Calculated properties

When Eu₂BrClF₂ (space group No. 99) is calculated with r²SCAN, the energy above hull is 6 meV/atom, the cohesive energy is 4.84 eV/atom and the density is 6.16 g/cm³.
When KFe(HSO₄)(SO₄)·2H₂O (space group No. 1) is calculated with r2SCAN+U, the nearest neighbours (H–O) is 0.97 Å, the nearest neighbours (S–O) is 1.45 Å, the nearest neighbours (Fe–O) is 2.09 Å and the nearest neighbours (K–O) is 2.69 Å.
We ran r2SCAN+rVV10 on FrIn3Br8 (space group P-3m1) and found that its electron density of states mass is 0.50 m_e, its effective density of conduction states at 300 K is 8.9e+18 per cm³, its distance to the next conduction band is 1.28 eV, its hole mass is 3.7 m_e, its hole density of states mass is 4.9 m_e and its effective density of valence states at 300 K is 2.7e+20 per cm³.
When SrCoGa₄ (space group No. 51) is calculated with r²SCAN, the states at the Fermi level per eV per atom of its element (Sr 4d) is 0.22, the states at the Fermi level per eV per atom of its element (Co 3d) is 0.62, the states at the Fermi level per eV per atom of its element (Ga 4s) is 0.029 and the states at the Fermi level per eV per atom of its element (Ga 4p) is 0.24.
When C4H8MoNO3S2 (space group P21) is calculated with r2SCAN+rVV10, the mean Bader basin volume (N) is 11.6 Å³, the mean Bader basin volume (H) is 5.7 Å³, the mean Bader basin volume (Mo) is 12.7 Å³, the mean Bader basin volume (C) is 7.3 Å³, the mean Bader basin volume (O) is 16.8 Å³ and the mean Bader basin volume (S) is 29.6 Å³.
We ran r²SCAN on La₃AlSn₂ (space group No. 62) and found that its volume is 31.3 Å³ per atom.
We ran r2SCAN+rVV10 on NH₄NaS (space group No. 166) and found that its nearest neighbours (N–H) is 1.04 Å, its nearest neighbours (H–S) is 2.12 Å and its nearest neighbours (Na–S) is 2.77 Å.
We ran HSE06 on Tb₂DyYN₄ (space group No. 10) (remark: 4f levels left out) and found that its calculated least direct gap is 0.88 eV.
When LiCo₅F₁₂ (space group No. 65) is calculated with r2SCAN+U, the net moment is 0.22 μB per atom.
We ran r²SCAN on BaWN₃ (space group No. 1) and found that its volume is 15.6 Å³ per atom.
We ran r²SCAN on USiAsO (space group No. 59) and found that its net moment is 0.00 μB per atom.
We ran r²SCAN on Rb₉Au₃O₂ (space group No. 164) and found that its permittivity at 633 nm (ε1) is 1.5 and its permittivity at 633 nm (ε2) is 1.2.